| Compound | Space group | Theory | Volume [Å^3/atom] |
|---|---|---|---|
| monoclinic TiVMoRuN2 | C2, No. 5 | optPBE-vdW | 12 |